With HSE06, we obtain for K2Sc2ZrTe6 (C2/m, monoclinic) a calculated band-gap energy of 1.00 eV.

Calculations on Ag6Br5F (P3m1, trigonal) with HSE06 yield a calculated band-gap energy of 1.75 eV.